- rock-salt magnesia, vacancy-H pair (Vac_Mg–H_i), charge +1, spin 1, about Cs symmetry, nucleus: O with 5 Mg at 2.05 to 2.09 Å, 3.03 Å from the atom with the most spin, mean of 2 alike: HSE06 (remark: HSE06, which gave the structure, may spread the hole too far) principal component of A(¹⁷O) with the smallest absolute value 1.53 MHz, intermediate-magnitude principal value of the ¹⁷O hyperfine tensor 3.59 MHz, oxygen-17 hyperfine interaction tensor eigenvalue farthest from zero -23.4 MHz, core-polarisation term of the isotropic ¹⁷O HFCC 8.07 MHz
- Nb_Al in Al3Sc(111) (Al/Sc-terminated, site depth 2.5 Å): r2SCAN+rVV10 on rescaled rev-vdW-DF2 geometries (remark: the same calculation in rev-vdW-DF2 missed its lab check on pure metals) substitutional formation energy E_form (Nb supplied by solid niobium, Al removed to solid aluminum) 1.07 eV, ΔE_seg (this site minus the equivalent site at 4.9 Å depth) -0.15 eV
- ZrO2/SiO2/Si(001), Si atom (bonded to 4 O at 1.62 to 1.63 Å; 2.4 Å into the amorphous SiO2 from the Si/SiO2 interface at the channel's lower face) in a stack: PBEsol ΔSCF on HSE06 geometries (remark: atoms' shifts narrowly missed their lab check; one small model of the interface; the frozen core made Si's shifts 12% too large in test molecules; includes this model's interface dipole) Si 2p binding energy shift relative to the average inside the Si layer 3.56 eV, Si 2p binding energy shift without final-state screening, measured from the average line inside the silicon 1.60 eV, screening contribution to the Si 2p binding energy shift relative to the average in the interior of the Si layer 1.96 eV
- non-crystalline In–Ga–Zn oxide with [In]:[Ga]:[Zn] = 5:1:6, O atom (bonded to 2 In and 2 Zn; 3.92 Å from the defect) at interstitial H (charge +1; as a hydroxyl; nearest metals Zn at 2.2 Å, Zn at 2.5 Å, In at 2.6 Å, In at 2.7 Å and Ga at 2.9 Å): r2SCAN (remark: not checked against measurements; a learned potential made the glass; without the cell's charged background, about 0.2 eV higher per unit of positive charge; with the core hole its sign may differ) initial-state O 1s core-level binding energy shift relative to the O average in the defect-free film 0.13 eV, O 1s BE shift (initial state only, same atom, defective minus pristine) 0.11 eV
- CsGa7 [R-3m], r2SCAN-relaxed structure: HSE06 + Boltzmann transport with a constant relaxation time (remark: the same calculation in r2SCAN missed its lab check on Hall coefficients for a constant mean free path; a component's sign depends on the scattering that is assumed; so anisotropic that a polycrystal's value can lie far from the mean) weak-field ordinary Hall coefficient at 295 K with the magnetic field along the a axis -44.3 ×10⁻¹⁰ m³/C, low-field ordinary Hall coefficient RH at 295 K for B ∥ c 23.8 ×10⁻¹⁰ m³/C, ordinary Hall effect (OHE) coefficient averaged over orientations at 295 K (weak field, negative for electrons) -21.6 ×10⁻¹⁰ m³/C
- CH3CH2OH* + Cl* → CH3CH2O* + HCl* on Ru(0001): harmonic transition-state theory on RPBE//rev-vdW-DF2 log10 k_fwd (s⁻¹ per site, unit coverages) at 200 °C -3.9, log10 k_fwd (s⁻¹ per site, unit coverages) at 300 °C -0.8, log10 k_fwd (s⁻¹ per site, unit coverages) at 400 °C 1.4, lg(k_rev/s⁻¹) at 300 °C, site-normalised, unit coverages 8.3
- non-crystalline In–Ga–Zn oxide with [In]:[Ga]:[Zn] = 4:2:3, Zn atom (bonded to 4 O; 3.29 Å from the defect) at an O vacancy (charge 0; the missing O was bonded to 1 In and 2 Ga; nearest metals Ga at 1.5 Å, In at 1.7 Å, Ga at 2.9 Å, In at 3.0 Å and Zn at 3.2 Å): r2SCAN (remark: not checked against measurements; a learned potential made the glass; with the core hole its sign may differ) initial-state Zn 1s core-level binding energy shift relative to the Zn average in the defect-free film 0.02 eV, Zn 1s BE shift (initial state only, same atom, defective minus pristine) -0.17 eV
- a-HfO2/a-InGaZn4O7 interface with a nearby oxygen vacancy, 0.6 Å into the amorphous InGaZn4O7 from interface 1, total charge +1, reaction: H in the O vacancy → the vacancy + H on a nearby anion: r2SCAN (remark: one path at one site in one model; only H's modes are counted; not checked against measurements) zero-point energy correction to the forward activation energy, with hydrogen -0.084 eV, ZPE correction to the forward barrier (D) -0.060 eV, zero-point energy correction to the reverse barrier for hydrogen -0.127 eV, zero-point energy correction to the reverse barrier for deuterium -0.090 eV, reaction-energy shift from zero-point motion for ¹H 0.043 eV, ZPE(final state) − ZPE(initial state), D isotope 0.030 eV
- bare Co(0001) slab, reaction Ru(tmm)(CO)3 → C7H5O3Ru* + H* (by C-H scission; Ru(tmm)(CO)3 = tricarbonyl(trimethylenemethane)ruthenium) at a full inhibitor layer of 3-hexyne (bound by hexyne → C6H9* + ½ H2; 3.4 per nm²), less one molecule per cell,, simulation cell cross-section 1.47 nm²: optB88-vdW//r2SCAN+rVV10 (remark: not checked against measurements; the reference layer relaxed to a lower form) adsorbed-product state energy with respect to the isolated reactants -0.39 eV
- bare Mo(110), ordered monolayer of the thiol C10H5F17S (R-SH → RS* + ½ H2, R = 1H,1H,2H,2H-perfluorodecyl), 3.58 molecules per nm², 1 per cell: r2SCAN+rVV10 on rev-vdW-DF2 geometries (remark: not checked against measurements) SAM formation energy per molecule vs the unfunctionalized surface and gas-phase precursor (negative if exothermic) -3.38 eV, work function of the surface without the monolayer 4.76 eV
- 3R-molybdenum(IV) sulfide, Ge-on-Mo substitution (Ge_Mo), optimal growth conditions for doping, Ge at 0 eV and Mo at -1.77 eV on a chemical-potential scale where the pure elements are 0: r2SCAN+rVV10 with HSE06 band edges (remark: not checked against measurements) defect formation energy ΔHD,q (q = 0, EF = EV) 3.71 eV, defect formation energy ΔHD,q (q = -1, EF = EV) 4.04 eV, defect formation energy ΔHD,q (q = -2, EF = EV) 4.83 eV, formation energy (EF = Eg/2) 3.33 eV
- amorphous In-Ga-Zn oxide (In:Ga:Zn = 2:1:2), H atom (neighbours Ga at 1.66 Å (which has 3 O), Zn at 1.68 Å (3 O); nearest O at 2.79 and 2.80 Å) at an O vacancy holding one H (charge 0; as H on metal; the missing O was bonded to 1 In, 1 Ga and 1 Zn; nearest metals Ga at 1.8 Å, Zn at 1.9 Å, In at 2.7 Å, Zn at 3.0 Å and Zn at 3.3 Å): HSE06 on r2SCAN geometries (remark: not checked against measurements; a learned potential made the glass; it may ionize in a larger cell; this form is never the stable one in HSE06) ¹H isotropic hyperfine parameter a 21 MHz, ¹H hyperfine interaction along the principal axis of weakest coupling 17.1 MHz, middle eigenvalue of the ¹H hyperfine matrix (ordered by magnitude) 17.5 MHz, ¹H hyperfine coupling tensor principal component (largest in magnitude) 28.3 MHz
- amorphous InGaZnO4, Zn atom (neighbours O at 1.92, 1.99, 2.05 and 2.06 Å; nearest metal Ga at 2.76 Å; 2.27 Å from the defect) at interstitial H (charge +1; as a hydroxyl; nearest metals Zn at 2.3 Å, Zn at 2.3 Å, Zn at 2.5 Å, In at 2.6 Å and Ga at 2.9 Å): r2SCAN (remark: such values missed their lab check; a learned potential made the glass) C_Q(⁶⁷Zn) 22.0 MHz, EFG asymmetry parameter η 0.55
- face-centered cubic metallic rhodium, diffusion of the Mg_Rh-Vac_Rh complex, path: the lowest for long-range travel: RPBE migration barrier 1.76 eV
- CH3CH(CH2)CH3 ligand detachment from Ir(CH3CH(CH2)CH3)(CO)3* to give Ir(CO)3* and CH3CH(CH2)CH3* on the Al/Ir termination of IrAl(110): harmonic transition-state theory on r2SCAN+rVV10//rev-vdW-DF2 (remark: the same calculation in rev-vdW-DF2 missed its lab check on barriers; a lower path, on which other bonds change too, may exist) decadic logarithm of the forward rate coefficient in s⁻¹ at 200 °C -2.1, decadic logarithm of the forward rate coefficient in s⁻¹ at 300 °C 0.6, decadic logarithm of the forward rate coefficient in s⁻¹ at 400 °C 2.5, lg(k_rev/s⁻¹) at 300 °C, site-normalised, unit coverages -0.4
- gas-phase reaction MoCpH(CO)3 → MoCp(CO)3 + H: ωB97M(2)//PBE0-D3(BJ) (remark: not checked against measurements) BDE_298 286.8 kJ mol⁻¹
- alpha-aluminium oxide [R-3c], Pd-on-Al substitution (Pd_Al), lowest-energy configuration for each charge state: DD-r2SCAN (remark: the supercell may bias an open shell's anisotropy; not checked against measurements) lowest principal value of the force dipole tensor at defect charge q = 0 (positive when it dilates the crystal) 9.5 eV, median of the three elastic dipole tensor eigenvalues for the defect with charge 0 (positive when the crystal tends to expand) 10.4 eV, elastic dipole tensor, max. principal value (q = 0, > 0 for expansion) 17.3 eV
- α-quartz silicon dioxide [P3221], As-H pair (As_Si–H_i), charge -1, spin 1/2, about C1 symmetry, nucleus: Si with 4 O at 1.58 to 1.63 Å, 2.94 Å from the atom with the most spin: PBEsol on HSE06 geometries (remark: this charge is never the stable one) net unpaired spin inside the atomic Voronoi polyhedron 0.011 electrons
- non-crystalline In–Ga–Zn oxide with [In]:[Ga]:[Zn] = 1:3:2, O atom (bonded to 1 In, 1 Ga and 1 Zn; 2.90 Å from the defect) at an O vacancy holding one H (charge -1; as H on metal; the missing O was bonded to 2 In, 1 Ga and 1 Zn; nearest metals Ga at 1.8 Å, In at 1.9 Å, Zn at 2.6 Å, In at 3.0 Å and Ga at 3.6 Å): LAK on r2SCAN geometries (remark: such values missed their lab check; a learned potential made the glass; it may ionize in a larger cell; metals trap two of the electrons, and in HSE06 such forms are almost never as stable as charge +1) ¹⁷O quadrupole coupling constant (C_Q) 4.87 MHz
- NbC (niobium(IV) carbide) [Fm-3m], brittle cleavage parallel to the (100) crystallographic plane, interlayer spacing 2.24 Å at the cut, mixed Nb/C termination on both faces: r2SCAN rigid decohesion energy at an opening of 1.05 Å 2.599 J m-2, rigid decohesion energy at an opening of 1.4 Å 3.067 J m-2, rigid decohesion energy at an opening of 1.9 Å 3.438 J m-2, rigid decohesion energy at an opening of 2.6 Å 3.677 J m-2, rigid decohesion energy at an opening of 3.6 Å 3.810 J m-2, unrelaxed W_sep at large separation 3.865 J m-2
- CoSi2 (cobalt disilicide) [Fm-3m], interstitial Re atom (Re_i): PBEsol (remark: not checked against measurements) formation energy above that of the most favorable Re site, at the Co-rich extreme where the formation energy of a native defect falls to zero 0.00 eV, formation energy above that of the most favorable Re site, at the Si-rich extreme where the formation energy of a native defect falls to zero 0.00 eV, defect formation energy relative to the lowest-energy Re site, with chemical potentials halfway between their extremes 0.00 eV
- beta-trisilicon tetranitride, Br-on-N substitution (Br_N), 2c site, 3-fold coordinated by silicon, average site–Si distance 1.73 Å: r2SCAN with HSE06 band edges (remark: such peaks were too low in GaN) emission maximum assuming radiative hole capture by a center of charge 0 2.10 eV
- non-crystalline In–Ga–Zn oxide with [In]:[Ga]:[Zn] = 5:1:3, In atom (bonded to 5 O at 2.12 to 2.22 Å), sample 4, generated by quenching, no defect introduced: HSE06 on r2SCAN geometries (remark: such values missed their lab check, which had only other elements; a learned potential made the glass) C_Q (e²qQ/h) of ¹¹⁵In -197 MHz
- the gas-phase ion-pair formation e⁻ + InMe2(SiMe3) → InMe2⁻ + SiMe3⁺ + e⁻: B2GP-PLYP-D3(BJ)//ωB97X-D3(BJ) (remark: not checked against measurements) thermochemical reaction threshold ΔE(0 K) 7.59 eV
- the reaction Ni(CH2CHCH2)(CH2CHCH)* → Ni(CH2CHCH2)* + CH2CHCH* on Al/Ni-terminated NiAl(110): rev-vdW-DF2 (remark: this method puts whole depositions too far uphill) ΔE of reaction with adsorbates at infinite separation 0.20 eV
- gaseous LaMe2, name: dimethyllanthanum: ωB97M-V without VV10//ωB97X-D3(BJ) (remark: not checked against measurements) mean electronic polarisability at zero frequency 28.6 Å³
- baddeleyite-type hafnium dioxide, Mo-on-Hf substitution (Mo_Hf), charge -1, spin 3/2, about C1 symmetry, nucleus: Hf with 7 O at 2.05 to 2.24 Å, 3.16 Å from the atom with the most spin: r2SCAN on HSE06 geometries (remark: hardly checked against measurements for such a metal; the isotropic part lacks core polarization) ¹⁷⁷Hf Fermi contact hyperfine interaction 7.54 MHz, axial hyperfine constant b of hafnium-177 with A∥ = a + 2b -0.16 MHz
- defect-free O site near the all-amorphous interface of HfO2 on InGa3Zn2O8, 6.3 Å into the amorphous InGa3Zn2O8 from interface 2, total charge +1, reaction: O-H → H on another O, sought towards the channel's middle: HISS (remark: one path at one site in one model; the start is hardly a minimum; the reactants have a lower arrangement; not checked against measurements) activation energy of the forward reaction 0.03 eV
- niobium-doped In2O3 (Ia-3) containing 9.5×10²⁰ cm⁻³ of substitutional Nb_In (3.12% of that sublattice), periodic array of neutral dopants, site beside 6 O, at the undoped r2SCAN lattice, site symmetry 2: r2SCAN (remark: the same calculation in HSE06 missed its lab check; another form is close in energy, and other methods may prefer it) SOC-induced change in the optical effective mass (undoped host, rigid-band approximation, same electron concentration) 0.0 %
- Ta (tantalum metal) [Im-3m], stretched along [111] with all other stress components relaxed to a constant 8 GPa hydrostatic pressure, stress and strain in excess of their hydrostatic values: r2SCAN minimum acoustic wave modulus ρv_min² (20% strain in tension) 24.3 GPa
- AlP [F-43m], C on Al's site at the intrinsic stacking fault on (111), charge +1, relative to its site in the bulk on the polar fault's lower-energy side: HSE06 on r2SCAN geometries (VASP) (remark: not checked against measurements; uncertain by about 0.005 eV from the potential step across the fault) segregation energy in a hexagonally stacked layer 0.4 Å from the fault centre towards the cation face 0.041 eV, site energy at 2.8 Å from the fault center toward the anion face (hexagonal stacking) 0.118 eV, site energy ΔE in a cubic stacking environment, 3.6 Å from the centre of the planar defect towards the cation-terminated face -0.025 eV
- W(110) with a (2×1) overlayer of 0.5 ML O in threefold hollow sites, tetrakis(dimethylamido)hafnium adsorbed, simulation cell cross-section 1.13 nm²: r2SCAN+rVV10 (remark: the adsorbed molecule has a nearly broken bond) change in the cell's dipole moment on adsorption (positive if its positive end points outward) 0.96 e Å, adsorption-induced change in work function, ΔW -1.56 eV, ZPE correction to the adsorption energy 0.18 eV, entropy change upon adsorption within the harmonic approximation, T = 250 °C, p = 1 bar -310 J/(mol K)